DFT results

| Formula | Space group | System | Functional | Result | experimental value |
|---|---|---|---|---|---|
| orthorhombic Na2Y3CuGe3 | Amm2, orthorhombic | - | DFT-r2SCAN | density 4.96 g/cm³; cohesive energy 3.94 eV/atom; states at Fermi level 0.07 per eV per atom | - |
| BaS | Pm-3m | - | r2SCAN+rVV10 | density 5.08 g/cm³; energy above competing phases 158 meV/atom; cohesive energy 4.94 eV/atom | BaS (Fm-3m): cohesive energy 218 kcal/mol; BaS (cubic, Fm-3m): density 4.25 g/cm³ (298 K) |
| monoclinic Mn2Ni4GaGe | C2/m, monoclinic | - | DFT-r2SCAN | density 8.44 g/cm³; energy above competing phases 1 meV/atom; cohesive energy 4.32 eV/atom; states at Fermi level 0.36 per eV per atom | - |
| monoclinic RhTe3 | P2_1/c, monoclinic | - | r2SCAN+rVV10 | density 7.97 g/cm³; energy above competing phases 33 meV/atom; cohesive energy 3.68 eV/atom; states at Fermi level 0.48 per eV per atom | - |
| NbI4 | P-1 | no spin | r2SCAN+rVV10 | density 5.48 g/cm³; cohesive energy 3.06 eV/atom | NbI4 (Cmc21): density 5.64 g/cm³ |
| tetragonal Ni2OsIr3 | P4/mmm, tetragonal | spin polarisation off | DFT-r2SCAN | density 18.82 g/cm³; cohesive energy 6.42 eV/atom; states at Fermi level 1.17 per eV per atom | - |
| orthorhombic Cs3TiS4 | Pmm2, orthorhombic | - | DFT-PBEsol | density 3.70 g/cm³ | - |
| monoclinic TlHgO | C2/m, monoclinic | - | r2SCAN+rVV10 | density 10.12 g/cm³; cohesive energy 2.48 eV/atom | - |
| olivine iron phosphate | Pnma, orthorhombic | - | r2SCAN+U | density 3.64 g/cm³ | density 3.75 g/cm³ (η, crystal structure) |
| Li3CuSbO5 | P-1 | - | DFT-PBEsol | density 4.98 g/cm³ | - |
| trigonal RbAl(SO4)2 (rubidium aluminum sulfate) | P-3, trigonal | - | DFT-r2SCAN | density 3.11 g/cm³; energy above competing phases -41 meV/atom; cohesive energy 4.78 eV/atom | - |
| monoclinic K2P4O11 | C2, monoclinic | - | DFT-r2SCAN | density 2.22 g/cm³; cohesive energy 5.04 eV/atom | - |